Calculated properties

The (11-20) surface of ordered Cd0.2Zn0.8Te (space group R3m) (6.5 Å thick film) was studied in PET-OMAD-S (machine-learned potential), where its E_surf equals 0.31 J/m^2.
cubic magnesium stannide was studied in DFT-r2SCAN (remark: doubtful: it includes the strain energy of another functional's geometry), where its E_f equals -0.24 eV atom⁻¹. When it is measured, the formation enthalpy is -78 kJ/mol (calcium fluoride structure).
A 2D form of Sb4Ga2Se6Te3 (space group Cm) (2 ML) was studied in PBE+D3(BJ) (remark: doubtful: the gap is so narrow that the bands may be inverted), where its electron band mass equals 0.37 m_e.
The (001) surface of ordered CoGe0.5Si0.5 (space group P21) (4.5 Å thick film) was studied in DFT-PBE, where its work function equals 4.52 eV.
TiZrNTe2 (space group R3m) was studied in PBE+D3(BJ), where its cell length a equals 3.365 Å, its c-axis lattice parameter equals 29.54 Å, its calculated density equals 7.022 g/cm^3, its avg. NN distance rNN equals 2.474 Å and its mean spacing of neighbouring layers equals 9.847 Å.
Within HSE06@PBE, the (10-10) surface of NaBaP (space group P-62m) (6.8 Å film) is found to have a theoretical Eg (direct) of 1.114 eV.
Within revPBE, the (100) surface of Ge2Si (space group Imma) (4.0 Å thick hydrogen-passivated film) (remark: doubtful: it includes the strain energy of another functional's geometry) is found to have an excess energy per unit surface area vs. the bulk and free H2 molecules of 0.282 J/m^2.
Cs3CuO (space group P63/mmc) was studied in DFT-PBEsol, where its cell length a equals 7.819 Å, its c-axis lattice parameter equals 7.044 Å, its calculated density equals 4.258 g/cm^3, its avg. NN distance rNN equals 3.007 Å and its average distance from O to its 6 nearest neighbors equals 2.781 Å.
The (100) surface of rutile vanadium dioxide (space group P42/mnm) (4.6 Å thick film) was studied in DFT-PBE, where its N(E) within ~0.2 eV of EF equals 0.417 states/eV per atom, its spin polarization near the Fermi level equals 99.63 % and its maximum local spin moment equals 0.785 μ_B.
Within DFT-PBE, WTeO6 (space group P21) is found to have an E_f of -1.42 eV atom⁻¹.
Within PBE+rVV10L, a 2D form of 2H-tungsten ditelluride (space group P63/mmc) (2 ML) is found to have a valence band maximum below the vacuum level of 4.68 eV.
Within DFT-PBEsol, Cu substituting for Ni (Cu_Ni) in yttrium nickel borocarbide (YNi2B2C) (space group I4/mmm) (doped with 25% copper) is found to have a cell length a of 3.504 Å, a c-axis lattice parameter of 10.48 Å, an average distance from the dopant site to its 4 nearest neighbors of 2.141 Å and a relative variation of the volume per atom of 1.626 %.
A 2D form of Sc2Se2Te (space group R-3m) (2 ML) was studied in rev-vdW-DF2, where its electron affinity χ equals 4.79 eV.
The (100) surface of boron thiophosphate (BPS4) (space group I-4) (7.9 Å thick film) was studied in PW91, where its valence band maximum below the vacuum level equals 5.62 eV.
A sheet of NbSnS4 (space group C2/m) (2 layers) was studied in optB88-vdW, where its N(E) within ~0.2 eV of EF equals 0.431 states/eV per atom.
Cl substituting for Te (Cl_Te) (site 1 of 3) in TiMoSeTe3 (space group P3m1) (doped with 8.33% chlorine) was studied in DFT (LDA), where its theoretical gap between the highest occupied and lowest unoccupied levels equals 0.000 eV.
The (001) surface of RuTe2 (space group Pa-3) (6.4 Å film) was studied in DFT-PBEsol, where its valence band maximum below the vacuum level equals 4.81 eV.
InGa2Al2AsSb4 (space group C2) was studied in DFT-r2SCAN, where its directional harmonic mean hole mass ⟨1/mh*⟩⁻¹ equals 0.116 m_e and its ΔE_mix vs. Imm2 Ga3Al2AsSb4 and Imm2 In3Al2AsSb4 equals 6.826 meV/atom.
Within DFT-PBEsol, neutral interstitial Li (Li_i) in La2ReO5 (space group P4/n) (32 atoms per supercell) is found to have a maximum host-atom displacement Δr_max of 0.280 Å.
Sb substituting for Te (site 1 of 3) in WMoSTe3 (space group P-3m1) (1 in 18) was studied in rev-vdW-DF2, where its substitution energy equals 1.01 eV.
The (100) surface of PdSeS (space group Pca21) (8.5 Å thick film) was studied in HSE03 (remark: doubtful: the step to a band edge, which was taken from another method's bands, may not hold here), where its valence band maximum below the vacuum level equals 5.37 eV.
Si7Ge (space group P-43m) was studied in PET-OMat-S (machine-learned potential), where its maximum phonon frequency at Γ (simulation cell) equals 493.9 cm⁻¹ and its enthalpy of mixing ΔH_mix with respect to pure Fd-3m silicon and Fd-3m germanium equals 7.962 meV/atom.
The (001) surface of bcc iron (space group Im-3m) (12.5 Å thick film) was studied in DFT-PBE, where its net magnetization equals 2.41 μB/atom.
ordered Mg0.75Cd0.25 (space group P63/mmc) was studied in DFT-PBE, where its theoretical VBM–CBM gap equals 0.00 eV.
Within DFT-r2SCAN, a neutral vacancy on the Si sublattice (V_Si) (site 3 of 3) in SnSi5Ge6 (space group Pmm2) (24 atoms per supercell) is found to have a theoretical gap between the highest occupied and lowest unoccupied levels of 0.000 eV.
A neutral O vacancy (site 1 of 3) in ZrTi3O8 (space group C222) (36-atom cell) was studied in DFT-PBEsol, where its mean radial shift ⟨Δr⟩ of the defect's first neighbours (negative if inward) equals 0.045 Å and its maximum host-atom displacement Δr_max equals 0.173 Å.
Within MACE-MPA-0 (machine-learned potential), a sheet of TaVSn2S8 is found to have a ΔE_mix vs. isostructural 2D VSnS4 and 2D TaSnS4 of -11.96 meV/atom.
A neutral vacancy on the Te sublattice (V_Te) (site 3 of 5) in BiSb3SeTe5 (space group Cm) (30 atoms per supercell) was studied in PBE+D4, where its theoretical width of the largest electronic gap close to EF equals 0.258 eV and its theoretical gap between the highest occupied and lowest unoccupied levels equals 0.258 eV.
The (110) surface of zinc-blende boron antimonide (7.4 Å thick film) was studied in vdW-DF-cx, where its electron affinity χ equals 4.65 eV.
Within HSE03, the (10-10) surface of Cu2GaAlO4 (space group P-3m1) (12.6 Å film) is found to have an electron affinity χ of 3.55 eV.
Within rev-vdW-DF2, a sheet of InCr3O4Cl4 (space group Fmm2) (2 layers) (remark: doubtful) is found to have an electron affinity χ of 4.80 eV.
Within DFT-r2SCAN, Pb substituting for Pt (Pb_Pt) (next to 5 Ge, 4 Ni and 1 Si) in Pt2Ni2SiGe3 (space group Pm) (1 out of 8) is found to have a cell length a of 5.491 Å, a lattice constant b of 3.660 Å, a c-axis lattice parameter of 6.064 Å, an average distance from the dopant site to its 10 nearest neighbors of 2.833 Å and a relative variation of the volume per atom of 3.907 %.